DFT results

SiI/TaSi2(10-12) (Si-terminated) was studied in rev-vdW-DF2, where its shortest Si-Si bond length at the adsorbate/surface interface equals 2.40 Å, its shortest Si-Ta distance (adsorbate Si, surface Ta) equals 2.66 Å and its d_Si–I of the adsorbed species equals 2.48 Å. Within r2SCAN+rVV10, SiH2(NEt2)2 adsorbed on bare C54-TiSi2(001) (adsorbed without dissociation, 0.64/nm²) (remark: partly dissociated, with a bond stretched by over 18%; the thin slab distorts; the surface is metastable, as it has a lower form) is found to have a shortest Si–Si adsorbate–surface bond of 2.40 Å, a shortest adsorbate–surface N–Ti distance of 2.19 Å, a largest Si-N bond length change upon adsorption of 0.330 Å, a largest C-N bond length change upon adsorption of 0.033 Å and a largest Si-H bond length change upon adsorption of 0.029 Å. Within rev-vdW-DF2, atomic Si adsorbed on Si-terminated tetragonal MoSi2(112) is found to have a shortest Si-Si bond length at the adsorbate/surface interface of 2.50 Å and a shortest Si-Mo distance (adsorbate Si, surface Mo) of 2.93 Å. SiFI adsorbed on Ni/Si-terminated NiSi(010) (axes b < a < c) was studied in rev-vdW-DF2 (remark: some starts fell apart, so it may be short-lived), where its shortest Si-Si bond length at the adsorbate/surface interface equals 2.33 Å, its shortest I-Ni distance (adsorbate I, surface Ni) equals 2.67 Å, its d_F–Si of the adsorbed species equals 1.61 Å and its d_Si–I of the adsorbed species equals 2.57 Å.